Sr2PdAg (P4/mmm), Mg substituting for Sr, 1 in 16 by HSE06 => D(E) averaged from about 0.4 eV below to about 0.4 eV above E$_{F}$ 0.390 states/eV per atom
HgSeSn (P3m1), (11$\bar{2}$0) slab, film thickness 8.3 Å by LDA => VBM depth below vacuum 5.04 eV
CdNaRbSeTe (Ama2) by HSE06 (remark: doubtful: it includes the strain energy of another functional's geometry) => mixing energy relative to RbNaCdTe$_{2}$ and RbNaCdSe$_{2}$ in the P2/m structure 1.821 meV per atom
RhIn2 (Fm-3m) by r2SCAN => cell length a 6.321 angstrom, mass per unit volume 8.747 g/cm^3, average distance from each atom to its closest neighbor 2.737 angstrom, min. internuclear distance 2.737 angstrom
CdI2-type palladium ditelluride by PBEsol+DMFT => largest persistent d-electron local moment in the paramagnet 0.027 Bohr magnetons, largest instantaneous d-shell magnetic moment 0.818 Bohr magnetons
C$_{7}$Hf$_{5}$NbTi (Cm), point defect B$_{C}$ (site 2 of 7), 1 of 21 replaced by r2SCAN => energy of substitution 1.01 eV
AlTi$_{2}$ (P6$_{3}$/mmc), neutral point defect V$_{Ti}$ (11-fold site), 36-site supercell, μ_Al at the Al-rich limit by LDA (remark: doubtful: it includes the strain energy of another functional's geometry) => E$_{form}$ 1.60 eV
Mg4IrRh3 (R-3m) by BEEF-vdW => D(E) averaged from about 0.2 eV below to about 0.2 eV above E$_{F}$ 0.668 states/eV per atom
NbW2MoTe8 (Pmm2) by r²SCAN+rVV10 => cell length a 3.586 angstrom, lattice constant b 14.10 angstrom, lattice parameter c 6.202 angstrom
LiNaTe (Pnma), (001) slab, film thickness 8.3 Å by PBEsol => γ$_{surf}$ 0.38 J/m2
Co$_{3}$MoSi$_{5}$ (P3m1) by r2SCAN => D(E) averaged from about 0.2 eV below to about 0.2 eV above E$_{F}$ 0.208 states/eV per atom
GeTaY (I4/mmm) by r²SCAN+SOC => D(E) averaged from about 0.4 eV below to about 0.4 eV above E$_{F}$ 0.807 states/eV per atom